DFT results

Q: What does SCAN give for Al1 Hf1 Ir1 Mg1 [No. 216]?
A: The E$_f$ is -0.67 eV per atom.

Q: What does PET-OMAD-S (machine-learned potential) give for BaMgCu2V2O8 [P-3] (remark: without LO-TO splitting)?
A: The highest phonon wavenumber at q = 0 (without LO–TO splitting) is 824 cm-1.

Q: What does HISS give for As2 Au1 In3 Te2 [No. 115] (at 6 GPa)?
A: The V/N is 27.8 A^3/atom.

Q: What does PBEsol give for HfCu4Zn [F-43m]?
A: The V/N is 13.2 A^3/atom.

Q: What does vdW-DF-cx give for Ti2Au [I4/mmm]?
A: The E$_f$ is -0.37 eV per atom.

Q: What does PET-OMat-S (machine-learned potential) give for C1 In2 O1 Zr4 [No. 164]?
A: The shear modulus (VRH average) is 55.03 GPa, the isotropic Young's modulus in the Voigt–Reuss–Hill (VRH) scheme is 141.1 GPa, the elastic stiffness c11 is 169.5 GPa, the elastic stiffness c12 is 55.70 GPa, the elastic stiffness c13 is 85.16 GPa and the elastic stiffness c33 is 186.4 GPa.

Q: What does PBEsol+DMFT give for Mo1 O3 Y1 [No. 62] (+1.2% uniaxial strain along [001]) (remark: not the ground state)?
A: The largest long-lived d-shell local moment in the paramagnetic state is 2.647 μB and the largest instantaneous d-shell magnetic moment is 2.844 μB.

Task: estimate the MACE-MPA-0 (machine-learned potential) result for Cu2 Pd2 Sn1 [No. 107].
Answer: frequency of the lowest Γ-point optical mode (negative values denote imaginary frequencies) 78.25 cm-1

Q: What does SOGGA give for Cd1 F2 I2 Rb2 [No. 139] (-1.5% biaxial strain in the (001) plane, other dimensions held)?
A: The calculated band gap is 2.45 eV.

Q: What does PBEsol give for Ga3 In1 P3 Sb1 [No. 160] (-0.5% biaxial strain in the (0001) plane)?
A: The energy relative to the unstrained structure is 0.545 meV/atom and the half-trace of the in-plane stress tensor (compression negative) is -0.752 GPa.

Task: estimate the MACE-MPA-0 (machine-learned potential) result for Mg2AlGa3O8 [R-3m] (remark: without LO-TO splitting).
Answer: highest phonon wavenumber at q = 0 (without LO–TO splitting) 674 cm-1

Q: What does MS1 give for As1 Co2 S2 Sb1 [No. 4] (+3% uniaxial strain along [001])?
A: The V/N is 15.8 A^3/atom.

Q: What does PBEsol+D3(BJ) give for cubic MgO$_2$ (-1.5% biaxial strain in the (001) plane) (remark: without LO-TO splitting)?
A: The highest phonon wavenumber at q = 0 (without LO–TO splitting) is 925 cm-1.

Task: estimate the LDA result for Al2 Te4 Zn1 [No. 227].
Answer: relative energy E$_{rel}$ (reference: P$\bar{4}$2m structure) 24.75 meV/atom

Task: estimate the rVV10 result for Y2ScInN4 [Cmmm] (-3% uniaxial strain along [010], other dimensions held).
Answer: energy relative to the unstrained structure 12.04 meV/atom and tension-positive uniaxial stress -9.534 GPa

Q: What does HSE03 give for As2 P1 Sc6 Se3 [No. 12]?
A: The calculated band gap is 0.00 eV.